Calculated properties

anatase-phase TiO2(001) slab, bare at the start, after O → 2 Br replacement at 5.5 O sites per nm², surface area of 1.28 nm² per cell / r²SCAN+rVV10 (remark: a rebuilt layer, which a real surface needn't reach; the starting surface has a lower form) / mean Bader charge before the modification, lifted surface Ti bonded to 3 Br of the added atoms 2.29 e / mean Bader charge after the modification, lifted surface Ti bonded to 3 Br of the added atoms 1.99 e / mean d(Ti–O) of intact back bonds before modification (lifted surface Ti bearing 3 added Br) 1.839 angstrom / average length of the remaining back bonds to O on the modified surface, for lifted surface Ti binding 3 added Br 1.790 angstrom
rearranged form of amorphous Si3N4 with F and NH, after adsorbing 3.4 HF per nm², surface area of 1.16 nm² per cell / r²SCAN+rVV10 (remark: a rebuilt layer, which a real surface needn't reach; one patch of a glass that a learned potential made) / pre-modification mean Bader charge of surface N that becomes bonded to 1 added H -2.38 e / mean Bader charge of surface N bonded to 1 added H, after modification -2.03 e / mean N–Si back-bond length before modification, for back bonds that stay intact, surface N bonded to 1 of the added H 1.754 angstrom / mean d(N–Si) of intact back bonds, post-modification, surface N with 1 added H 1.725 angstrom
(100) surface of Si0.5Ge0.5, reconstructed p(2×2) with buckled dimers and initially bare, after adsorbing 19.6 O per square nanometre, surface area of 1.23 nm² per cell / r²SCAN+rVV10 (remark: a rebuilt layer, which a real surface needn't reach; one random arrangement of the alloy) / mean Bader charge before the modification, lifted surface Ge bonded to 2 O of the added atoms 0.00 e / mean Bader charge after the modification, lifted surface Ge bonded to 2 O of the added atoms 1.27 e
surface-fluorinated α-Al2O3(0001) having 15.3 bridge-bonded F/nm² and then taking up 4.4 HF/nm², surface area of 1.37 nm² per cell / r²SCAN+rVV10 (remark: a rebuilt layer, which a real surface needn't reach) / mean Bader charge before the modification, lifted surface O bonded to 2 H of the added atoms -1.73 e / mean Bader charge after the modification, lifted surface O bonded to 2 H of the added atoms -1.29 e
ZrN(100), bare before modification, with each of 9.5 N per nm² replaced by 2 O, surface area of 0.84 nm² per cell / r²SCAN+rVV10 (remark: a rebuilt layer, which a real surface needn't reach; the slab may be too thin) / mean Bader charge before the modification, lifted surface Zr bonded to 5 O of the added atoms 1.99 e / mean Bader charge after the modification, lifted surface Zr bonded to 5 O of the added atoms 2.60 e
reconstructed NH2-bearing α-cristobalite SiO2(101) carrying 0.6 adsorbed HF per nm², surface area of 1.63 nm² per cell / r²SCAN+rVV10 (remark: the surface is metastable, as it has a lower form) / mean Bader charge before the modification, lifted surface N bonded to 1 H of the added atoms -1.60 e / mean Bader charge after the modification, lifted surface N bonded to 1 H of the added atoms -1.10 e
4H-SiC(000-1) with one H on each top C atom, after adsorbing 6.1 HCl per nm², surface area of 0.98 nm² per cell / r²SCAN+rVV10 (remark: a rebuilt layer, which a real surface needn't reach; on the hexagonally stacked one of this polytype's two terraces) / pre-modification mean Bader charge of surface C that becomes bonded to 1 added H -2.54 e / mean Bader charge of surface C bonded to 1 added H, after modification -1.84 e / mean C–Si back-bond length before modification, for back bonds that stay intact, surface C bonded to 1 of the added H 1.879 angstrom / mean d(C–Si) of intact back bonds, post-modification, surface C with 1 added H 1.860 angstrom